According to B2GP-PLYP-D3(BJ)//ωB97X-D3(BJ), the gas-phase dissociative ionization e⁻ + Zr(OiPr)2 → Zr(OiPr) + OiPr⁺ (rearranged) + 2 e⁻ (remark: not checked against measurements; a ground state's spin is unsure; spin-contaminated) has a thermodynamic threshold energy at 0 K of 10.66 eV.
At the CCSD(T)//ωB97X-D3(BJ) level, the gas-phase dissociative electron attachment e⁻ + Hf(OMe)2 → Hf(OMe) + OCH3⁻ (remark: not checked against measurements) shows a thermodynamic threshold energy at 0 K of 3.72 eV.
According to r2SCAN-D4//ωB97X-D3(BJ), the gas-phase dissociative electron attachment e⁻ + Nb(NH2)3 → Nb(NH2)2 + NH2⁻ (remark: not checked against measurements) has a thermodynamic threshold energy at 0 K of 3.23 eV.
According to r2SCAN-D4//ωB97X-D3(BJ), the gas-phase ion-pair formation e⁻ + ZrEtCl → ZrCl⁺ + C2H5⁻ + e⁻ (remark: not checked against measurements; a ground state's spin is unsure) has a thermodynamic threshold energy at 0 K of 9.88 eV.
According to ωB97M-V//ωB97X-D3(BJ), the I⁻ + GeCl$_2$⁺ ion-pair channel of gas-phase GeCl$_2$I under electron impact (remark: not checked against measurements) has a thermodynamic threshold energy at 0 K of 7.85 eV.
According to r2SCAN-D4//ωB97X-D3(BJ), the gas-phase dissociative electron attachment e⁻ + In(MeCp)Me2 → In(MeCp)Me⁻ (rearranged) + CH3 (remark: not checked against measurements) has a thermodynamic threshold energy at 0 K of 0.59 eV.
At the ωB97M-V//ωB97X-D3(BJ) level, the gas-phase dissociative ionization e⁻ + AsCl2(NHMe) → AsCl2⁺ + NHMe + 2 e⁻ (remark: not checked against measurements) shows a thermodynamic threshold energy at 0 K of 11.38 eV.
At the B2GP-PLYP-D3(BJ)//ωB97X-D3(BJ) level, dissociative electron ionization of gaseous Ni(allyl) to Ni⁺, an allyl radical and 2 electrons (remark: not checked against measurements) shows a thermodynamic threshold energy at 0 K of 9.56 eV.
According to PBE0-D3(BJ)//ωB97X-D3(BJ), the gas-phase dissociative electron attachment e⁻ + HfEtCl2 → HfCl2 + C2H5⁻ (remark: not checked against measurements) has a thermodynamic threshold energy at 0 K of 3.33 eV.
According to r2SCAN-D4//ωB97X-D3(BJ), the gas-phase dissociative electron attachment e⁻ + GaMe2(NMe2) → GaMe(NMe2)⁻ + CH3 (remark: not checked against measurements) has a thermodynamic threshold energy at 0 K of 1.84 eV.
According to ωB97M-V//ωB97X-D3(BJ), the gas-phase DEA reaction CuI$_2$ + e⁻ → CuI⁻ + I (remark: not checked against measurements; the double hybrid and the other functionals disagree) has a thermodynamic threshold energy at 0 K of 0.15 eV.
According to ωB97M-V//ωB97X-D3(BJ), the fragmentation of an isolated SiF(NH$_2$)$_3$ molecule into SiF(NH$_2$)$_2$⁻ and NH$_2$ upon electron attachment (remark: not checked against measurements) has a thermodynamic threshold energy at 0 K of 3.73 eV.